{"compound": "gaseous TaCl3Br2", "system": "name: dibromotrichlorotantalum", "method": "ωB97M-V//ωB97X-D3(BJ)", "Ta 5d component of the MO hosting the attached electron after geometry relaxation of the anion [%]": 68, "Br 4p component of the MO hosting the attached electron after geometry relaxation of the anion [%]": 15, "Cl 3p component of the MO hosting the attached electron after geometry relaxation of the anion [%]": 11, "excess-electron MO fraction outside the free atoms' occupied AO shells (optimized anion) [%]": 6, "root-mean-square orbital radius r_rms of the excess electron (relaxed anion) [Å]": 1.8}
{"compound": "gaseous TaMe3", "system": "name: trimethyltantalum", "method": "ωB97M-V//ωB97X-D3(BJ)", "remark": "a ground state's spin is unsure", "Ta 5d component of the MO hosting the attached electron after geometry relaxation of the anion [%]": 54, "Ta 6s component of the MO hosting the attached electron after geometry relaxation of the anion [%]": 30, "excess-electron MO fraction outside the free atoms' occupied AO shells (optimized anion) [%]": 8, "root-mean-square orbital radius r_rms of the excess electron (relaxed anion) [Å]": 2.4}
{"compound": "gaseous TaF5(CO)", "system": "name: carbonylpentafluorotantalum", "method": "ωB97M-V//ωB97X-D3(BJ)", "Ta 5d component of the MO hosting the attached electron after geometry relaxation of the anion [%]": 34, "C 2p component of the MO hosting the attached electron after geometry relaxation of the anion [%]": 29, "O 2p component of the MO hosting the attached electron after geometry relaxation of the anion [%]": 17, "F 2p component of the MO hosting the attached electron after geometry relaxation of the anion [%]": 13, "excess-electron MO fraction outside the free atoms' occupied AO shells (optimized anion) [%]": 7, "root-mean-square orbital radius r_rms of the excess electron (relaxed anion) [Å]": 1.7}
{"compound": "gaseous TaCl4(NC4H8)", "system": "name: tetrachloro(pyrrolidino)tantalum", "method": "ωB97M-V//ωB97X-D3(BJ)", "Ta 5d component of the MO hosting the attached electron after geometry relaxation of the anion [%]": 74, "Cl 3p component of the MO hosting the attached electron after geometry relaxation of the anion [%]": 17, "excess-electron MO fraction outside the free atoms' occupied AO shells (optimized anion) [%]": 6, "root-mean-square orbital radius r_rms of the excess electron (relaxed anion) [Å]": 1.7}
{"compound": "gaseous TaF4(NHtBu)", "system": "name: (tert-butylamido)tetrafluorotantalum", "method": "ωB97M-V//ωB97X-D3(BJ)", "Ta 5d component of the MO hosting the attached electron after geometry relaxation of the anion [%]": 72, "F 2p component of the MO hosting the attached electron after geometry relaxation of the anion [%]": 13, "excess-electron MO fraction outside the free atoms' occupied AO shells (optimized anion) [%]": 8, "root-mean-square orbital radius r_rms of the excess electron (relaxed anion) [Å]": 1.5}
{"compound": "gaseous TaF5(thf)", "system": "name: pentafluoro(tetrahydrofuran)tantalum", "method": "ωB97M-V//ωB97X-D3(BJ)", "Ta 5d component of the MO hosting the attached electron after geometry relaxation of the anion [%]": 73, "F 2p component of the MO hosting the attached electron after geometry relaxation of the anion [%]": 18, "excess-electron MO fraction outside the free atoms' occupied AO shells (optimized anion) [%]": 10, "root-mean-square orbital radius r_rms of the excess electron (relaxed anion) [Å]": 1.4}
{"compound": "gaseous Ta(GeH3)Cl4", "system": "name: tetrachloro(germyl)tantalum", "method": "ωB97M-V//ωB97X-D3(BJ)", "Ta 5d component of the MO hosting the attached electron after geometry relaxation of the anion [%]": 73, "Cl 3p component of the MO hosting the attached electron after geometry relaxation of the anion [%]": 20, "excess-electron MO fraction outside the free atoms' occupied AO shells (optimized anion) [%]": 6, "root-mean-square orbital radius r_rms of the excess electron (relaxed anion) [Å]": 1.7}
{"compound": "gaseous Ta(NtBu)(NEtMe)", "system": "name: (tert-butylimido)(ethylmethylamido)tantalum", "method": "ωB97M-V//ωB97X-D3(BJ)", "Ta 5d component of the MO hosting the attached electron after geometry relaxation of the anion [%]": 90, "Ta 6s component of the MO hosting the attached electron after geometry relaxation of the anion [%]": 6, "root-mean-square orbital radius r_rms of the excess electron (relaxed anion) [Å]": 1.5}
{"compound": "gaseous TaF5", "system": "name: tantalum pentafluoride", "method": "ωB97M-V//ωB97X-D3(BJ)", "Ta 5d component of the MO hosting the attached electron after geometry relaxation of the anion [%]": 61, "Ta 6s component of the MO hosting the attached electron after geometry relaxation of the anion [%]": 18, "F 2p component of the MO hosting the attached electron after geometry relaxation of the anion [%]": 15, "excess-electron MO fraction outside the free atoms' occupied AO shells (optimized anion) [%]": 6, "root-mean-square orbital radius r_rms of the excess electron (relaxed anion) [Å]": 1.5}
{"compound": "gaseous TaFCl4", "system": "name: tetrachlorofluorotantalum", "method": "ωB97M-V//ωB97X-D3(BJ)", "Ta 5d component of the MO hosting the attached electron after geometry relaxation of the anion [%]": 67, "Cl 3p component of the MO hosting the attached electron after geometry relaxation of the anion [%]": 26, "excess-electron MO fraction outside the free atoms' occupied AO shells (optimized anion) [%]": 8, "root-mean-square orbital radius r_rms of the excess electron (relaxed anion) [Å]": 1.7}
{"compound": "gaseous TaO(NH2)", "system": "name: amidooxotantalum", "method": "ωB97M-V//ωB97X-D3(BJ)", "Ta 5d component of the MO hosting the attached electron after geometry relaxation of the anion [%]": 60, "Ta 6s component of the MO hosting the attached electron after geometry relaxation of the anion [%]": 17, "O 2p component of the MO hosting the attached electron after geometry relaxation of the anion [%]": 4, "excess-electron MO fraction outside the free atoms' occupied AO shells (optimized anion) [%]": 14, "root-mean-square orbital radius r_rms of the excess electron (relaxed anion) [Å]": 1.8}
{"compound": "gaseous TaCl3(OEt)", "system": "name: trichloro(ethoxo)tantalum", "method": "ωB97M-V//ωB97X-D3(BJ)", "remark": "spin-contaminated", "Ta 5d component of the MO hosting the attached electron after geometry relaxation of the anion [%]": 71, "Ta 6s component of the MO hosting the attached electron after geometry relaxation of the anion [%]": 26, "root-mean-square orbital radius r_rms of the excess electron (relaxed anion) [Å]": 1.6}
{"compound": "gaseous Ta(NEt)Br3", "system": "name: tribromo(ethylimido)tantalum", "method": "ωB97M-V//ωB97X-D3(BJ)", "Ta 5d component of the MO hosting the attached electron after geometry relaxation of the anion [%]": 70, "Br 4p component of the MO hosting the attached electron after geometry relaxation of the anion [%]": 19, "excess-electron MO fraction outside the free atoms' occupied AO shells (optimized anion) [%]": 6, "root-mean-square orbital radius r_rms of the excess electron (relaxed anion) [Å]": 1.8}
{"compound": "gaseous TaCl3(OiPr)", "system": "name: trichloro(isopropoxo)tantalum", "method": "ωB97M-V//ωB97X-D3(BJ)", "remark": "spin-contaminated", "Ta 5d component of the MO hosting the attached electron after geometry relaxation of the anion [%]": 71, "Ta 6s component of the MO hosting the attached electron after geometry relaxation of the anion [%]": 26, "root-mean-square orbital radius r_rms of the excess electron (relaxed anion) [Å]": 1.6}
{"compound": "gaseous TaCl4(NSi2H6)", "system": "name: tetrachloro(disilylamido)tantalum", "method": "ωB97M-V//ωB97X-D3(BJ)", "Ta 5d component of the MO hosting the attached electron after geometry relaxation of the anion [%]": 69, "Cl 3p component of the MO hosting the attached electron after geometry relaxation of the anion [%]": 24, "excess-electron MO fraction outside the free atoms' occupied AO shells (optimized anion) [%]": 8, "root-mean-square orbital radius r_rms of the excess electron (relaxed anion) [Å]": 1.7}
{"compound": "gaseous TaF5(NMe3)", "system": "name: pentafluoro(trimethylamine)tantalum", "method": "ωB97M-V//ωB97X-D3(BJ)", "Ta 5d component of the MO hosting the attached electron after geometry relaxation of the anion [%]": 73, "F 2p component of the MO hosting the attached electron after geometry relaxation of the anion [%]": 18, "excess-electron MO fraction outside the free atoms' occupied AO shells (optimized anion) [%]": 9, "root-mean-square orbital radius r_rms of the excess electron (relaxed anion) [Å]": 1.4}
{"compound": "gaseous TaF4(OiPr)", "system": "name: tetrafluoro(isopropoxo)tantalum", "method": "ωB97M-V//ωB97X-D3(BJ)", "Ta 5d component of the MO hosting the attached electron after geometry relaxation of the anion [%]": 64, "Ta 6s component of the MO hosting the attached electron after geometry relaxation of the anion [%]": 14, "F 2p component of the MO hosting the attached electron after geometry relaxation of the anion [%]": 9, "excess-electron MO fraction outside the free atoms' occupied AO shells (optimized anion) [%]": 7, "root-mean-square orbital radius r_rms of the excess electron (relaxed anion) [Å]": 1.6}
{"compound": "gaseous TaCl3(NH2)", "system": "name: amidotrichlorotantalum", "method": "ωB97M-V//ωB97X-D3(BJ)", "remark": "spin-contaminated", "Ta 5d component of the MO hosting the attached electron after geometry relaxation of the anion [%]": 72, "Ta 6s component of the MO hosting the attached electron after geometry relaxation of the anion [%]": 24, "root-mean-square orbital radius r_rms of the excess electron (relaxed anion) [Å]": 1.6}